Relaxed structures from a DFT study of Pd at the coincidence interface of Cu(111) with N-terminated wurtzite AlN(000-1)

They can include metastable forms and reference structures, such as a clean host or a free molecule. Learned potentials proposed many of the starting structures, and made any amorphous part.

A periodic cell (Al36Cu88N36Pd), relaxed in r2SCAN with the first 31 atoms held:
161
Lattice="8.849 2.1896 0 -6.3207 6.5687 0 0 0 24.7168" pbc="T T T"
N 1.268 1.197 20.802
N 4.221 1.946 20.802
N 7.165 2.668 20.793
N -0.849 3.388 20.788
N 2.096 4.128 20.802
N 5.052 4.867 20.788
N -2.939 5.585 20.788
N -0.002 6.317 20.793
N 2.95 7.044 20.793
Al 0.83 2.898 21.421
Al 3.788 3.657 21.421
Al -4.21 4.382 21.43
Al 6.73 4.368 21.43
Al -1.256 5.09 21.43
Al 1.677 5.837 21.444
Al -3.354 7.285 21.421
Al -0.411 8.023 21.444
Al 2.526 8.738 21.444
Cu -1.247 3.169 23.728
Cu 5.062 5.321 23.728
Cu -2.551 5.35 23.728
Cu -0.003 0.985 23.821
Cu 6.315 3.136 23.768
Cu 0.018 5.347 23.768
Cu 2.548 5.335 23.821
Cu -5.069 5.356 23.768
Cu -1.281 7.52 23.821
Cu 1.264 7.533 23.75
Cu 2.514 0.971 23.884
Cu 3.793 3.137 23.884
Cu 1.278 3.162 23.884
Cu -3.8 4.647 1.116
Cu 6.328 4.648 1.115
Cu -1.267 4.66 1.114
Cu -0.009 2.466 1.166
Cu 2.527 2.46 1.209
Cu 5.069 2.452 1.181
Cu 7.582 2.454 1.161
Cu 1.264 4.668 1.176
Cu 3.801 4.655 1.163
Cu -5.073 6.832 1.184
Cu -2.532 6.831 1.173
Cu 0.004 6.844 1.156
Cu 2.521 6.846 1.157
Cu -1.274 1.764 3.204
Cu 1.254 1.764 3.227
Cu 3.793 1.762 3.23
Cu 6.318 1.76 3.222
Cu -2.531 3.957 3.18
Cu -0.01 3.957 3.203
Cu 2.525 3.964 3.22
Cu 5.058 3.962 3.203
Cu -3.794 6.138 3.218
Cu -1.266 6.138 3.209
Cu 1.256 6.149 3.219
Cu 3.791 6.152 3.202
Cu 2.52 8.332 3.225
Cu -0.006 1.074 5.275
Cu 2.517 1.073 5.281
Cu -1.269 3.264 5.259
Cu 1.263 3.271 5.268
Cu 3.789 3.268 5.264
Cu 6.316 3.26 5.263
Cu -2.537 5.448 5.279
Cu -5.062 5.453 5.285
Cu -0.008 5.451 5.273
Cu 2.523 5.464 5.266
Cu 5.054 5.458 5.261
Cu -1.275 7.635 5.277
Cu 1.257 7.643 5.281
Cu 0.025 2.572 7.31
Cu 2.529 2.571 7.328
Cu 5.045 2.565 7.312
Cu 7.589 2.563 7.326
Cu 6.325 4.746 7.304
Cu -1.274 4.753 7.327
Cu 1.255 4.771 7.324
Cu 3.767 4.76 7.308
Cu -2.554 6.942 7.335
Cu 2.51 6.944 7.346
Cu -0.018 6.953 7.329
Cu 1.26 0.365 7.35
Cu -3.809 4.737 7.351
Cu -1.177 1.895 9.323
Cu 5.008 4.102 9.32
Cu 1.31 1.839 9.415
Cu 3.806 1.881 9.403
Cu 6.317 1.918 9.377
Cu -2.496 4.027 9.379
Cu -0.009 4.086 9.382
Cu 2.475 4.066 9.404
Cu -3.783 6.185 9.437
Cu 3.731 6.231 9.429
Cu -1.295 6.264 9.379
Cu 1.19 6.278 9.415
Cu 2.525 8.422 9.422
Cu 2.679 1.056 11.42
Cu 1.112 3.298 11.406
Cu 3.756 3.459 11.413
Pd 6.38 3.66 11.366
Cu -1.273 4.891 11.359
Cu 2.278 5.547 11.436
Cu 5.106 5.838 11.411
Cu -1.153 7.713 11.406
Cu 0.06 1.118 11.459
Cu -5.105 5.56 11.49
Cu 1.24 7.791 11.49
N 4.628 6.523 13.239
N 2.533 8.693 13.246
N 0.834 2.852 13.289
N -1.266 5.032 13.269
N 1.71 5.776 13.302
N -3.375 7.252 13.314
N -0.41 7.935 13.255
N 3.788 3.583 13.355
N 6.722 4.298 13.379
Al -0.855 3.337 13.841
Al -2.939 5.542 13.823
Al 0.005 6.229 13.83
Al 1.271 1.165 13.894
Al 4.224 1.883 13.883
Al 7.153 2.598 13.889
Al 2.102 4.066 13.889
Al 5.04 4.811 13.892
Al 2.954 6.986 13.898
N 1.258 1.168 15.79
N 4.223 1.896 15.79
N 7.167 2.61 15.787
N -0.844 3.354 15.771
N 2.101 4.084 15.795
N 5.045 4.83 15.795
N -2.951 5.549 15.755
N 0.003 6.271 15.757
N 2.954 7.014 15.786
Al 0.833 2.875 16.386
Al 3.79 3.602 16.383
Al 6.739 4.33 16.363
Al -1.265 5.059 16.357
Al 1.683 5.792 16.377
Al 4.642 6.533 16.386
Al -3.368 7.249 16.373
Al -0.419 7.966 16.384
Al 2.528 8.713 16.397
N 0.841 2.886 18.293
N 3.79 3.619 18.292
N 6.738 4.345 18.276
N -1.262 5.077 18.272
N 1.686 5.811 18.284
N 4.636 6.546 18.286
N -3.37 7.269 18.285
N -0.42 7.993 18.288
N 2.528 8.729 18.294
Al 1.266 1.185 18.892
Al 4.217 1.918 18.889
Al 7.16 2.647 18.886
Al -0.849 3.374 18.877
Al 2.103 4.109 18.889
Al 5.056 4.841 18.878
Al -2.943 5.568 18.881
Al 0 6.292 18.885
Al 2.95 7.027 18.889

A periodic cell (Al36Cu87N36Pd), relaxed in r2SCAN with the first 31 atoms held:
160
Lattice="8.849 2.1896 0 -6.3207 6.5687 0 0 0 24.7168" pbc="T T T"
N 1.268 1.197 20.802
N 4.221 1.946 20.802
N 7.165 2.668 20.793
N -0.849 3.388 20.788
N 2.096 4.128 20.802
N 5.052 4.867 20.788
N -2.939 5.585 20.788
N -0.002 6.317 20.793
N 2.95 7.044 20.793
Al 0.83 2.898 21.421
Al 3.788 3.657 21.421
Al -4.21 4.382 21.43
Al 6.73 4.368 21.43
Al -1.256 5.09 21.43
Al 1.677 5.837 21.444
Al -3.354 7.285 21.421
Al -0.411 8.023 21.444
Al 2.526 8.738 21.444
Cu -1.247 3.169 23.728
Cu 5.062 5.321 23.728
Cu -2.551 5.35 23.728
Cu -0.003 0.985 23.821
Cu 6.315 3.136 23.768
Cu 0.018 5.347 23.768
Cu 2.548 5.335 23.821
Cu -5.069 5.356 23.768
Cu -1.281 7.52 23.821
Cu 1.264 7.533 23.75
Cu 2.514 0.971 23.884
Cu 3.793 3.137 23.884
Cu 1.278 3.162 23.884
Cu -3.801 4.604 1.117
Cu -1.267 4.618 1.117
Cu 6.327 4.605 1.119
Cu -0.01 2.424 1.169
Cu 2.528 2.42 1.214
Cu 5.07 2.411 1.186
Cu 7.583 2.411 1.162
Cu 1.265 4.625 1.185
Cu 3.801 4.612 1.174
Cu -5.073 6.791 1.183
Cu -2.53 6.79 1.171
Cu 0.007 6.801 1.162
Cu 2.523 6.803 1.162
Cu -1.276 1.683 3.212
Cu 1.252 1.685 3.23
Cu 3.795 1.681 3.235
Cu 6.322 1.68 3.229
Cu -2.533 3.875 3.182
Cu -0.012 3.877 3.208
Cu 2.528 3.882 3.235
Cu 5.059 3.88 3.22
Cu -3.794 6.06 3.212
Cu -1.263 6.059 3.21
Cu 1.265 6.068 3.228
Cu 3.795 6.071 3.215
Cu 2.522 8.251 3.227
Cu -0.011 0.952 5.282
Cu 2.51 0.957 5.279
Cu -1.274 3.147 5.269
Cu 3.794 3.141 5.289
Cu 6.316 3.138 5.288
Cu 1.26 3.153 5.274
Cu -5.061 5.337 5.287
Cu -2.537 5.332 5.268
Cu 0 5.335 5.276
Cu 2.536 5.339 5.287
Cu 5.059 5.336 5.28
Cu -1.268 7.519 5.283
Cu 1.266 7.523 5.29
Cu 0.011 2.404 7.309
Cu 2.516 2.414 7.344
Cu -3.81 4.589 7.342
Cu -1.278 4.613 7.317
Cu 1.27 4.61 7.336
Cu 3.796 4.578 7.34
Cu 6.33 4.585 7.338
Cu -2.566 6.806 7.311
Cu 0.005 6.804 7.333
Cu 5.06 2.401 7.364
Cu 7.592 2.4 7.353
Cu -5.073 6.777 7.36
Cu 2.518 6.777 7.359
Cu -0.018 3.863 9.318
Cu -1.301 6.153 9.296
Cu 1.278 1.643 9.431
Cu -1.201 1.664 9.386
Cu 3.795 1.722 9.427
Cu -2.538 3.853 9.382
Cu 2.491 3.865 9.434
Cu 5.095 3.886 9.427
Cu -3.797 6.016 9.419
Cu 3.756 6.005 9.4
Cu 6.356 1.728 9.462
Cu 1.194 6.056 9.461
Cu 2.54 8.178 9.459
Pd -1.198 4.822 11.331
Cu 0.006 0.81 11.437
Cu 2.622 0.853 11.419
Cu 1.016 3.126 11.407
Cu 3.829 3.296 11.42
Cu -3.904 4.446 11.4
Cu 6.55 4.544 11.402
Cu 2.44 5.388 11.441
Cu -1.201 7.553 11.434
Cu 1.227 7.498 11.564
N 8.812 2.2 13.243
N 1.719 5.855 13.235
N -0.42 7.975 13.227
N 0.842 2.92 13.324
N 3.793 3.633 13.321
N -4.206 4.383 13.299
N 6.723 4.369 13.306
N -3.384 7.292 13.321
N -1.259 5.089 13.4
Al 7.123 2.667 13.837
Al 2.972 7.078 13.837
Al 1.252 1.213 13.875
Al 4.216 1.927 13.872
Al -0.85 3.374 13.881
Al 2.11 4.134 13.873
Al 5.044 4.867 13.86
Al -2.95 5.593 13.873
Al 0.023 6.292 13.861
N 1.257 1.207 15.784
N 4.219 1.933 15.781
N 7.149 2.659 15.758
N -0.845 3.383 15.796
N 2.105 4.134 15.783
N 5.048 4.862 15.781
N -2.951 5.592 15.792
N 0.015 6.315 15.774
N 2.949 7.059 15.758
Al 0.842 2.912 16.379
Al 3.793 3.64 16.372
Al 6.732 4.364 16.369
Al -1.26 5.097 16.36
Al 1.696 5.838 16.376
Al 4.632 6.566 16.368
Al -3.375 7.29 16.378
Al -0.421 8.011 16.378
Al 2.516 8.753 16.37
N 0.844 2.909 18.291
N 3.79 3.64 18.287
N 6.736 4.365 18.281
N -1.26 5.098 18.278
N 1.69 5.833 18.285
N 4.632 6.564 18.281
N -3.371 7.293 18.29
N -0.422 8.016 18.286
N 2.523 8.751 18.281
Al 1.262 1.204 18.885
Al 4.216 1.939 18.886
Al 7.16 2.666 18.883
Al -0.848 3.393 18.871
Al 2.105 4.129 18.885
Al 5.053 4.861 18.873
Al -2.944 5.586 18.871
Al 0.001 6.313 18.88
Al 2.95 7.05 18.882

A slab (Al36Cu88N36Pd, net moment 2 μB), relaxed in r2SCAN with the first 31 atoms held:
161
Lattice="8.849 2.1896 0 -6.3207 6.5687 0 0 0 35.87" pbc="T T F"
N 1.267 1.196 14.029
N 4.219 1.945 14.029
N 7.164 2.667 14.021
N -0.851 3.387 14.015
N 2.095 4.127 14.029
N 5.051 4.865 14.015
N -2.94 5.584 14.015
N -0.003 6.316 14.021
N 2.949 7.043 14.021
Al 0.829 2.896 14.648
Al 3.787 3.656 14.648
Al -3.355 7.284 14.648
Al -4.211 4.38 14.658
Al 6.729 4.367 14.658
Al -1.257 5.089 14.658
Al 1.676 5.836 14.672
Al -0.412 8.021 14.672
Al 2.525 8.737 14.672
Cu -0.004 0.984 17.049
Cu 6.314 3.134 16.995
Cu -1.249 3.168 16.955
Cu -2.552 5.348 16.955
Cu 0.017 5.346 16.995
Cu 2.546 5.334 17.049
Cu 5.061 5.319 16.955
Cu -5.071 5.355 16.995
Cu -1.282 7.519 17.049
Cu 1.263 7.531 16.978
Cu 2.513 0.97 17.111
Cu 3.792 3.136 17.111
Cu 1.276 3.161 17.111
Pd 3.352 5.324 5.067
N 5.918 1.469 6.475
N 0.86 2.926 6.549
N 3.782 3.724 6.537
N 1.77 5.816 6.536
N 4.589 6.515 6.506
N 2.958 0.733 6.675
N -1.252 5.107 6.674
N -2.103 2.195 6.771
N -6.306 6.564 6.77
Al 4.279 1.997 6.934
Al 0.062 6.378 6.933
Al -2.997 5.541 7.01
Al 1.26 1.296 7.09
Al 7.116 2.621 7.082
Al -0.754 3.389 7.088
Al 2.075 4.096 7.124
Al 5.034 4.873 7.179
Al 2.965 7.024 7.178
N 4.203 1.952 8.949
N 0.014 6.305 8.947
N 1.264 1.2 9.029
N 7.168 2.671 9.025
N -0.85 3.395 9.027
N -2.959 5.578 8.963
N 2.106 4.126 9.053
N 5.056 4.861 9.071
N 2.953 7.047 9.069
Al -0.434 8.007 9.528
Al 0.843 2.909 9.596
Al 3.784 3.628 9.604
Al -4.208 4.378 9.627
Al 6.747 4.368 9.614
Al -1.258 5.11 9.555
Al 1.674 5.823 9.602
Al -3.36 7.295 9.56
Al 2.527 8.755 9.617
N 0.839 2.905 11.522
N 3.791 3.635 11.526
N -4.21 4.378 11.529
N 6.74 4.367 11.525
N -1.264 5.102 11.49
N 1.681 5.831 11.522
N -3.365 7.288 11.498
N -0.427 8.014 11.481
N 2.525 8.751 11.528
Al 1.268 1.203 12.101
Al 4.219 1.933 12.098
Al 7.155 2.66 12.096
Al -0.847 3.398 12.091
Al 2.101 4.126 12.102
Al 5.055 4.857 12.098
Al -2.94 5.591 12.097
Al -0.005 6.318 12.093
Al 2.946 7.047 12.104
Cu -0.009 2.426 19.12
Cu 5.068 2.409 19.133
Cu 7.581 2.412 19.109
Cu -3.803 4.605 19.063
Cu -1.267 4.618 19.063
Cu 1.264 4.627 19.133
Cu 3.799 4.612 19.12
Cu 6.326 4.605 19.063
Cu -5.075 6.793 19.132
Cu -2.533 6.79 19.121
Cu 0.005 6.802 19.11
Cu 2.52 6.804 19.11
Cu 2.526 2.42 19.165
Cu -2.535 3.874 21.125
Cu -1.278 1.681 21.159
Cu 1.251 1.683 21.188
Cu 3.792 1.68 21.189
Cu 6.319 1.68 21.183
Cu -0.012 3.879 21.164
Cu 2.523 3.882 21.189
Cu 5.056 3.876 21.165
Cu -3.8 6.058 21.164
Cu -1.264 6.059 21.16
Cu 1.259 6.071 21.183
Cu 3.787 6.072 21.16
Cu 2.516 8.252 21.182
Cu -0.017 0.952 23.242
Cu 2.514 0.951 23.24
Cu -1.278 3.143 23.21
Cu 3.789 3.141 23.239
Cu 6.312 3.139 23.24
Cu 1.255 3.15 23.239
Cu -5.071 5.336 23.242
Cu -2.535 5.33 23.211
Cu -0.005 5.337 23.242
Cu 2.522 5.343 23.242
Cu 5.049 5.338 23.211
Cu -1.267 7.516 23.242
Cu 1.255 7.523 23.258
Cu -0.013 2.412 25.276
Cu 2.516 2.409 25.297
Cu 5.054 2.401 25.312
Cu 7.575 2.397 25.326
Cu -3.801 4.602 25.273
Cu -1.275 4.594 25.272
Cu 1.254 4.612 25.313
Cu 3.784 4.6 25.277
Cu 6.305 4.6 25.271
Cu -5.079 6.784 25.314
Cu -2.542 6.785 25.28
Cu -0.003 6.796 25.33
Cu 2.505 6.793 25.329
Cu -1.298 1.677 27.308
Cu 1.234 1.681 27.338
Cu 3.786 1.656 27.339
Cu -2.539 3.863 27.328
Cu -0.015 3.853 27.346
Cu 2.532 3.88 27.338
Cu 5.038 3.875 27.345
Cu -1.266 6.032 27.315
Cu 3.793 6.074 27.311
Cu -3.792 6.055 27.353
Cu 6.302 1.708 27.454
Cu 1.228 6.034 27.459
Cu 2.547 8.235 27.457
Cu 2.438 0.939 29.336
Cu -0.145 1.123 29.327
Cu 3.834 3.079 29.335
Cu 1.279 3.217 29.335
Cu -3.826 4.575 29.308
Cu -1.266 4.61 29.308
Cu 6.329 4.567 29.307
Cu 2.73 5.359 29.328
Cu -1.356 7.316 29.328
Cu 1.25 7.521 29.381

A slab (Al36Cu87N36Pd, net moment 5.9 μB), relaxed in r2SCAN with the first 31 atoms held:
160
Lattice="8.849 2.1896 0 -6.3207 6.5687 0 0 0 35.87" pbc="T T F"
N 1.267 1.196 14.029
N 4.219 1.945 14.029
N 7.164 2.667 14.021
N -0.851 3.387 14.015
N 2.095 4.127 14.029
N 5.051 4.865 14.015
N -2.94 5.584 14.015
N -0.003 6.316 14.021
N 2.949 7.043 14.021
Al 0.829 2.896 14.648
Al 3.787 3.656 14.648
Al -3.355 7.284 14.648
Al -4.211 4.38 14.658
Al 6.729 4.367 14.658
Al -1.257 5.089 14.658
Al 1.676 5.836 14.672
Al -0.412 8.021 14.672
Al 2.525 8.737 14.672
Cu -0.004 0.984 17.049
Cu 6.314 3.134 16.995
Cu -1.249 3.168 16.955
Cu -2.552 5.348 16.955
Cu 0.017 5.346 16.995
Cu 2.546 5.334 17.049
Cu 5.061 5.319 16.955
Cu -5.071 5.355 16.995
Cu -1.282 7.519 17.049
Cu 1.263 7.531 16.978
Cu 2.513 0.97 17.111
Cu 3.792 3.136 17.111
Cu 1.276 3.161 17.111
N 0.842 2.909 6.502
N 4.634 6.559 6.502
N -0.423 8.018 6.501
N 3.791 3.639 6.729
N 6.741 4.369 6.729
N -1.265 5.098 6.729
N 1.685 5.828 6.728
N -3.372 7.288 6.729
N 2.527 8.748 6.728
Al 1.244 1.284 7.069
Al 4.29 1.914 7.069
Al 7.104 2.61 7.066
Al -0.766 3.373 7.067
Al 2.048 4.07 7.069
Al 5.036 4.933 7.067
Al -3.008 5.53 7.067
Al -0.02 6.393 7.066
Al 3.025 7.023 7.066
N 1.265 1.201 9.018
N 4.208 1.938 9.017
N 7.166 2.669 9.015
N -0.848 3.396 9.016
N 2.109 4.128 9.018
N 5.055 4.851 9.016
N -2.946 5.59 9.016
N 0.001 6.31 9.015
N 2.943 7.047 9.015
Al 0.842 2.908 9.585
Al 3.79 3.639 9.596
Al 6.74 4.368 9.592
Al -1.264 5.098 9.592
Al 1.685 5.829 9.594
Al 4.634 6.56 9.58
Al -3.372 7.289 9.596
Al -0.423 8.018 9.583
Al 2.527 8.748 9.594
N 0.842 2.907 11.512
N 3.789 3.64 11.519
N 6.738 4.367 11.512
N -1.262 5.097 11.512
N 1.685 5.829 11.515
N 4.634 6.562 11.505
N -3.37 7.29 11.519
N -0.423 8.017 11.508
N 2.526 8.748 11.515
Al 1.263 1.203 12.104
Al 4.216 1.938 12.104
Al 7.161 2.665 12.099
Al -0.847 3.392 12.094
Al 2.102 4.127 12.104
Al 5.054 4.86 12.094
Al -2.947 5.584 12.094
Al 0 6.315 12.099
Al 2.949 7.046 12.1
Cu -0.009 2.424 19.12
Cu 5.07 2.411 19.131
Cu 7.584 2.411 19.11
Cu -3.802 4.603 19.066
Cu -1.268 4.617 19.067
Cu 1.262 4.625 19.132
Cu 3.799 4.612 19.119
Cu 6.327 4.605 19.067
Cu -5.074 6.788 19.13
Cu -2.533 6.789 19.119
Cu 0.004 6.802 19.111
Cu 2.519 6.801 19.111
Cu 2.526 2.418 19.158
Cu -2.534 3.875 21.14
Cu -1.276 1.684 21.163
Cu 1.255 1.68 21.179
Cu 3.794 1.684 21.18
Cu 6.321 1.687 21.182
Cu -0.016 3.875 21.167
Cu 2.52 3.881 21.18
Cu 5.056 3.882 21.168
Cu -3.793 6.055 21.166
Cu -1.265 6.06 21.164
Cu 1.255 6.068 21.181
Cu 3.789 6.069 21.164
Cu 2.522 8.248 21.181
Cu -0.009 0.952 23.229
Cu 2.525 0.95 23.228
Cu -1.28 3.144 23.239
Cu 1.252 3.14 23.23
Cu 3.785 3.149 23.229
Cu 6.313 3.155 23.245
Cu -5.054 5.328 23.243
Cu -2.532 5.326 23.239
Cu -0.017 5.327 23.245
Cu 2.52 5.335 23.23
Cu 5.053 5.34 23.239
Cu -1.269 7.522 23.23
Cu 1.257 7.523 23.238
Cu -0.012 2.408 25.288
Cu 2.519 2.408 25.284
Cu 5.043 2.415 25.285
Cu 7.579 2.415 25.286
Cu -3.79 4.592 25.335
Cu -1.285 4.589 25.337
Cu 1.25 4.592 25.285
Cu 3.783 4.6 25.288
Cu 6.309 4.612 25.337
Cu -5.059 6.787 25.284
Cu -2.536 6.784 25.288
Cu -0.017 6.788 25.288
Cu 2.521 6.781 25.286
Cu 1.248 1.681 27.33
Cu 3.784 1.665 27.33
Cu 6.317 1.683 27.32
Cu 2.529 3.869 27.33
Cu 1.248 6.056 27.32
Cu 2.523 8.238 27.319
Cu -1.256 1.675 27.368
Cu 0.004 3.85 27.371
Cu 5.029 3.861 27.369
Cu 3.773 6.04 27.367
Cu -3.795 6.073 27.367
Cu -1.28 6.071 27.372
Pd -2.538 3.865 27.65
Cu 6.321 3.102 29.321
Cu -5.099 5.337 29.318
Cu 0.022 5.35 29.322
Cu 0.008 0.931 29.351
Cu 2.516 0.962 29.357
Cu 1.276 3.131 29.358
Cu 3.772 3.121 29.357
Cu 2.499 5.32 29.352
Cu -1.264 7.537 29.352
Cu 1.257 7.516 29.383

A slab (Al36Cu87N36Pd, net moment 5.9 μB), relaxed in r2SCAN with the first 31 atoms held:
160
Lattice="8.849 2.1896 0 -6.3207 6.5687 0 0 0 35.87" pbc="T T F"
N 1.267 1.196 14.029
N 4.219 1.945 14.029
N 7.164 2.667 14.021
N -0.851 3.387 14.015
N 2.095 4.127 14.029
N 5.051 4.865 14.015
N -2.94 5.584 14.015
N -0.003 6.316 14.021
N 2.949 7.043 14.021
Al 0.829 2.896 14.648
Al 3.787 3.656 14.648
Al -3.355 7.284 14.648
Al -4.211 4.38 14.658
Al 6.729 4.367 14.658
Al -1.257 5.089 14.658
Al 1.676 5.836 14.672
Al -0.412 8.021 14.672
Al 2.525 8.737 14.672
Cu -0.004 0.984 17.049
Cu 6.314 3.134 16.995
Cu -1.249 3.168 16.955
Cu -2.552 5.348 16.955
Cu 0.017 5.346 16.995
Cu 2.546 5.334 17.049
Cu 5.061 5.319 16.955
Cu -5.071 5.355 16.995
Cu -1.282 7.519 17.049
Cu 1.263 7.531 16.978
Cu 2.513 0.97 17.111
Cu 3.792 3.136 17.111
Cu 1.276 3.161 17.111
N 0.842 2.909 6.502
N 4.634 6.559 6.502
N -0.423 8.018 6.501
N 3.791 3.639 6.729
N 6.741 4.369 6.729
N -1.265 5.098 6.729
N 1.684 5.828 6.728
N -3.372 7.288 6.729
N 2.527 8.748 6.728
Al 1.244 1.284 7.069
Al 4.29 1.914 7.068
Al 7.104 2.61 7.066
Al -0.766 3.373 7.067
Al 2.048 4.07 7.069
Al 5.036 4.933 7.067
Al -3.008 5.53 7.067
Al -0.02 6.393 7.066
Al 3.025 7.023 7.066
N 1.265 1.201 9.017
N 4.208 1.938 9.017
N 7.166 2.668 9.015
N -0.848 3.396 9.016
N 2.109 4.128 9.017
N 5.055 4.851 9.016
N -2.946 5.59 9.016
N 0.001 6.31 9.015
N 2.943 7.047 9.015
Al 0.842 2.908 9.585
Al 3.79 3.639 9.596
Al 6.74 4.368 9.592
Al -1.264 5.098 9.592
Al 1.685 5.829 9.594
Al 4.634 6.56 9.58
Al -3.372 7.289 9.596
Al -0.423 8.018 9.583
Al 2.527 8.748 9.594
N 0.842 2.907 11.512
N 3.789 3.64 11.519
N 6.738 4.367 11.512
N -1.262 5.097 11.512
N 1.685 5.829 11.515
N 4.634 6.562 11.505
N -3.37 7.289 11.519
N -0.423 8.017 11.508
N 2.526 8.748 11.515
Al 1.263 1.203 12.104
Al 4.216 1.938 12.104
Al 7.161 2.665 12.099
Al -0.846 3.392 12.094
Al 2.102 4.127 12.104
Al 5.054 4.86 12.094
Al -2.947 5.584 12.094
Al 0 6.315 12.099
Al 2.95 7.046 12.099
Cu -0.01 2.425 19.117
Cu 5.067 2.408 19.134
Cu 7.581 2.41 19.107
Cu -3.806 4.606 19.064
Cu -1.268 4.618 19.059
Cu 1.264 4.626 19.133
Cu 3.798 4.613 19.122
Cu 6.324 4.603 19.061
Cu -5.076 6.794 19.135
Cu -2.535 6.79 19.122
Cu 0.004 6.801 19.108
Cu 2.52 6.804 19.112
Cu 2.525 2.422 19.166
Cu -2.536 3.875 21.119
Cu -1.279 1.679 21.152
Cu 1.251 1.687 21.191
Cu 3.788 1.682 21.189
Cu 6.32 1.679 21.182
Cu -0.013 3.877 21.158
Cu 2.521 3.889 21.196
Cu 5.053 3.877 21.164
Cu -3.803 6.061 21.171
Cu -1.264 6.061 21.154
Cu 1.261 6.071 21.181
Cu 3.786 6.074 21.17
Cu 2.517 8.252 21.186
Cu -0.019 0.951 23.238
Cu -1.279 3.135 23.198
Cu 6.308 3.141 23.231
Cu 1.253 3.152 23.244
Cu 3.783 3.15 23.241
Cu -2.532 5.331 23.204
Cu -0.002 5.326 23.222
Cu 5.054 5.341 23.21
Cu -1.273 7.521 23.231
Cu 2.51 0.954 23.253
Cu -5.077 5.338 23.258
Cu 2.521 5.354 23.263
Cu 1.259 7.518 23.26
Cu -1.26 4.565 25.247
Cu -0.016 2.394 25.276
Cu 2.516 2.416 25.314
Cu 5.042 2.414 25.299
Cu 7.565 2.389 25.306
Cu -3.792 4.62 25.264
Cu 1.273 4.618 25.323
Cu 3.807 4.633 25.279
Cu 6.307 4.595 25.275
Cu -0.012 6.745 25.275
Cu -5.107 6.787 25.328
Cu -2.533 6.782 25.276
Cu 2.473 6.808 25.408
Cu -1.33 1.635 27.316
Cu 3.811 1.65 27.34
Cu 0.067 3.799 27.306
Cu -2.517 3.874 27.311
Cu 2.641 3.931 27.31
Cu -1.266 5.944 27.287
Cu -3.838 6.132 27.312
Cu 3.826 6.201 27.317
Cu -0.026 8.104 27.276
Cu 1.253 1.705 27.374
Cu 5.074 3.882 27.381
Cu 2.48 8.305 27.635
Pd 1.242 5.979 28.148
Cu 6.743 2.496 29.33
Cu -3.179 5.121 29.335
Cu -1.335 7.092 29.329
Cu 2.477 1.079 29.353
Cu -0.203 1.978 29.365
Cu 4.229 2.867 29.445
Cu 1.638 3.533 29.384
Cu -0.825 4.499 29.367
Cu 6.152 4.849 29.419
Cu 3.605 5.165 29.364
